Simulation summary

crystal & symmetry & system & method & remark & result \\
\hline
heavily beryllium-doped GaAlAs$_{2}$ (P-4m2) with 12.5% gallium-site substitution (1.4×10²¹ cm⁻³) & - & chemically ordered alloy, periodic neutral impurities, r2SCAN lattice of the undoped host, spin-orbit coupling neglected & TASK on r2SCAN geometries & not checked against measurements & Fermi energy measured down from the top of the valence band in the dopant-free host with as many holes and a uniform neutralizing background 0.294 eV \\
interstitial Cl in amorphous In-Ga-Zn-O with an In:Ga:Zn atomic ratio of 5:1:6 & - & average over sites & DD-PBE0 + transition-state theory with r2SCAN prefactors & a learned potential made the glass; not checked against measurements; a lower hop is often missed; one hop doesn't show how mobile it is & log10 of the lowest-barrier hop rate per second, charge -1, Cl moving to another site, at 100 °C -8.4; log10 of the lowest-barrier hop rate per second, charge -1, Cl moving to another site, at 250 °C -2.2; log10 of the lowest-barrier hop rate per second, charge -1, Cl moving to another site, at 400 °C 1.2 \\
the reaction Ti(CH3)Cl3* → TiCl3* + CH3* on Si-terminated C54-TiSi2(111) precovered with 10.3 Cl per nm² & - & 1.36 nm² cell & r2SCAN+rVV10//rev-vdW-DF2 & the same calculation in rev-vdW-DF2 missed its lab check on clean surfaces' barriers; the layer has a lower arrangement that the search missed; the surface itself rearranges; counts from the reactant's rearranged layer; may include a further rebuilding of the surface & transition-state energy referenced to the vapor-phase reactant 0.73 eV \\
amorphous mixed oxide of indium, gallium and zinc in the atomic proportions 4:1:1 & - & O atom (bonded to 2 In and 1 Ga; 2.93 Å from the defect) at interstitial H (charge +1; as a hydroxyl; nearest metals In at 2.6 Å, In at 2.7 Å, In at 2.7 Å, In at 3.0 Å and In at 3.1 Å) & HSE06 on r2SCAN geometries & such values missed their lab check; a learned potential made the glass & nuclear quadrupole coupling constant C_Q of ¹⁷O 5.91 MHz \\
reaction AlH(EtCp)* → AlH* + (EtCp)* on Al-terminated Ni2Al3(10-11) & - & - & harmonic transition-state theory on r2SCAN+rVV10//rev-vdW-DF2 & the same calculation in rev-vdW-DF2 missed its lab check on barriers & 200 °C forward rate constant, log10(k/s⁻¹) 9.3; 300 °C forward rate constant, log10(k/s⁻¹) 9.8; 400 °C forward rate constant, log10(k/s⁻¹) 10.2; lg(k$_{rev}$/s⁻¹) at 300 °C, site-normalised, unit coverages 3.4 \\
SiC & F-43m & in shear on (110) along [1-10], other stresses relaxed & r2SCAN & - & shear component of the Cauchy stress at an imposed shear strain of 1.4% 1.97 GPa; shear component of the Cauchy stress at an imposed shear strain of 3.5% 4.89 GPa; shear component of the Cauchy stress at an imposed shear strain of 7% 9.64 GPa; shear component of the Cauchy stress at an imposed shear strain of 10.5% 14.1 GPa; shear component of the Cauchy stress at an imposed shear strain of 14% 18.2 GPa; shear component of the Cauchy stress at an imposed shear strain of 17.5% 22.1 GPa \\
amorphous mixed oxide of indium, gallium and zinc in the atomic proportions 1:1:4 & - & O atom (bonded to 1 Ga and 3 Zn; 2.97 Å from the defect) at interstitial H (charge -1; as a hydroxyl; nearest metals Zn at 2.5 Å, In at 2.6 Å, Zn at 2.9 Å, In at 2.9 Å and Zn at 3.4 Å) & r2SCAN & such values missed their lab check; a learned potential made the glass; metals trap two of the electrons, and in HSE06 such forms are almost never as stable as charge +1; includes a lasting rearrangement of the glass & nuclear quadrupole coupling constant C_Q of ¹⁷O 2.89 MHz; asymmetry η$_{Q}$ of the quadrupole coupling tensor 0.87 \\
amorphous In-Zn-O with In:Zn = 2:1 & - & O atom (bonded to 4 In; to 3 In and 1 Zn without the defect; 2.11 Å from the defect) at an O vacancy holding one H (charge -1; as H on metal; the missing O was bonded to 2 In and 2 Zn; nearest metals Zn at 2.1 Å, Zn at 2.2 Å, In at 2.5 Å, In at 2.5 Å and In at 3.2 Å) & r2SCAN & such values missed their lab check; a learned potential made the glass; the structure isn't a minimum in HSE06; it may ionize in a larger cell; metals trap two of the electrons, and in HSE06 such forms are almost never as stable as charge +1; includes a lasting rearrangement of the glass & nuclear quadrupole coupling constant C_Q of ¹⁷O 5.10 MHz; asymmetry η$_{Q}$ of the quadrupole coupling tensor 0.42 \\
hydroxylated m-ZrO$_{2}$($\bar{1}$11) surface bearing 2.3 terminal and 2.3 bridging OH plus 2.3 H$_{2}$O per nm² & - & reaction O-H* + SiH2(NEt2)2 → O-SiH2(NEt2)* + HNEt2 (first ligand exchange), surface cell area 1.33 nm² & r2SCAN+rVV10 & the saddle covers only part of the step & d(H–N) at the TS (bond formed) 1.02 angstrom; d(Si–O) at the TS (bond formed) 1.64 angstrom; d(O–H) at the TS (bond cleaved) 3.90 angstrom; d(Si–N) at the TS (bond cleaved) 2.43 angstrom; lower limit of the transition-state imaginary frequency 47 1/cm \\
reaction H$_{2}$* + O* → OH* + H* on Al/Ru-terminated RuAl(110) & - & - & harmonic transition-state theory on rev-vdW-DF2 & this method missed its lab check on barriers; DFT didn't follow the whole path & common logarithm of the rate constant of the forward reaction in s⁻¹ per site, at 200 °C and unit coverages -1.2; common logarithm of the rate constant of the forward reaction in s⁻¹ per site, at 300 °C and unit coverages 1.3; common logarithm of the rate constant of the forward reaction in s⁻¹ per site, at 400 °C and unit coverages 3.0; lg(k$_{rev}$/s⁻¹) at 300 °C, site-normalised, unit coverages 2.8 \\
alpha-cristobalite SiO$_{2}$ (101) surface carrying 4.9 × 10¹⁴ single silanols/cm² & - & band of the torsion of OH bonded to Si (one mode per cell) at the reacting site after the step Hf-O-H* + ZnEt2 → Hf-O-ZnEt* + C2H6 (earlier: HfCl4 binds at O-H and loses Cl as HCl, then H2O replaces the grafted group's Cl with OH, releasing HCl (three times)), 1.6 nm² supercell & rev-vdW-DF2 & not checked against measurements; the product may have lower forms & IR band intensity per simulation cell (electric field along the surface normal) 85 km/mol \\
indium(III) phosphide (InP) & - & P–P defect pair (P$_{\mathrm{In}}$–P$_{\mathrm{In}}$), charge 0, C1 symmetry, local vibrational mode: the 3rd highest of 15 found about its light atoms & HSE06 at r2SCAN's lattice & further local modes may be missing & vibrational wavenumber in the harmonic approximation using a cell with 64 sites and a single k point 393 1/cm \\